Calculated properties

| crystal | symmetry | case | method | result |
|---|---|---|---|---|
| VSTe | No. 156 | - | HSE12s | theoretical band gap 0.0 eV |
| NaBiS2 | R-3m | on the lattice of CuBiS2 | PBEsol | lowest optical phonon at the zone centre (negative if imaginary) -151.6 cm⁻¹; mean electronic relative permittivity 7.746; long-wavelength refractive index (mean over directions) 2.783; birefringence (extraordinary less ordinary index) -1.136 |
| NiZnAl$_4$ | No. 141 | - | PBEsol | density of states within about 0.4 eV of the Fermi level 0.309 states/eV per atom; shear modulus (Hill average) 53.13 GPa; Young's modulus (Hill average) 135.2 GPa; elastic constant C11 144.4 GPa; elastic constant C12 78.48 GPa; elastic constant C13 67.85 GPa |
| Mg$_4$ZnO$_5$ | No. 71 | biaxially strained by -2% in the (010) plane | HSE06 | theoretical smallest direct gap 5.654 eV |